CdPb3SSe3, neutral Pb on the Cd site (Pb_Cd) in a sheet, supercell of 32 atoms
functional: HISS
remark: doubtful
ionization energy: 5.1 eV

orthorhombic Ag2S3(100) slab [Fdd2, No. 43], 6.0 Å thick film
functional: HSE06
ionization energy: 6.2 eV

Tl2Cu2SnSe4 [Fmm2], (110) surface, 16.0 Å film
functional: GGA-PBEsol
ionization energy: 5.1 eV

orthorhombic AgScSeSrTe2(110) slab [Cmcm, No. 63], 8.1 Å thick film
functional: r²SCAN+D3(BJ)-ATM
ionization energy: 5.0 eV

cubic silver astatide(110) slab [F-43m, No. 216], 14.1 Å thick film
functional: WC
remark: doubtful: the cells may differ in a second way, such as a distortion that only some of them made, so their differences needn't come from the stated change
ionization energy: 5.5 eV

trigonal ordered In0.5Al1.5NAs(11-20) slab [P3m1, No. 156], 9.1 Å thick film
functional: GGA-PBEsol
ionization energy: 4.8 eV

NaC [Immm], (010) surface, 8.1 Å film
functional: HSE06
ionization energy: 6.0 eV

monoclinic O7Sc2Zr2(010) slab [C2/m, No. 12], 13.3 Å thick film
functional: optB88-vdW
ionization energy: 6.8 eV

monoclinic ordered In0.25Ga0.75Se0.75S0.25 [Pm, No. 6], nanosheet, 1L nanosheet
functional: r²SCAN+D4+SOC
ionization energy: 6.1 eV

hexagonal BaLiP(11-20) slab [P63/mmc, No. 194], 9.0 Å thick film
functional: GGA-PBEsol
ionization energy: 2.9 eV

RbKMnF6 [F-43m], (110) surface, 11.8 Å film
functional: vdW-DF-C09
ionization energy: 6.7 eV

hexagonal tungsten dinitride(10-11) slab [P6422, No. 181], 11.9 Å thick film
functional: GGA-PBEsol
ionization energy: 5.0 eV

trigonal BaO8TiV2(10-10) slab [P-3m1, No. 164], 14.3 Å thick film
functional: HSE06
ionization energy: 8.7 eV

Ba2SeH2 [P-3m1], (10-11) surface, 10.4 Å film
functional: HSE06
ionization energy: 3.5 eV

Mg2ZnN2 [I4/mmm], (110) surface, 6.6 Å film
functional: HSE06
ionization energy: 4.9 eV

tetragonal NaNdO2(001) slab [I41/amd, No. 141], 5.3 Å thick film
functional: HSE06
ionization energy: 4.1 eV

rhombohedral PbPo2Sn(11-20) slab [R-3m, No. 166], 4.6 Å thick film
functional: r²SCAN
ionization energy: 4.5 eV

ordered BiSbSe1.5Te1.5, neutral Sb on the Te site (Sb_Te) (6-fold site) in a sheet, supercell of 20 atoms
functional: TASK
ionization energy: 5.2 eV

monoclinic ordered Hg0.2Zn0.8Se0.2Te0.8(010) slab [Cm, No. 8], 8.6 Å thick film
functional: HSE06
ionization energy: 5.8 eV

monoclinic La3NSeTe(110) slab [P21/m, No. 11], 3.8 Å thick film
functional: HSE06
ionization energy: 2.7 eV

trigonal ordered Cs0.5K0.5NaTe(11-20) slab [P-3m1, No. 164], 10.7 Å thick film
functional: HSE06
ionization energy: 4.4 eV

monoclinic HfSe3Tl2 [P21/m, No. 11], nanosheet, 1L nanosheet
functional: HSE06
ionization energy: 4.3 eV

orthorhombic Cu2HgS4Sn(110) slab [Pmn21, No. 31], 10.1 Å thick film
functional: N12
ionization energy: 4.8 eV

At2Cd, nanosheet
functional: TPSS
ionization energy: 5.8 eV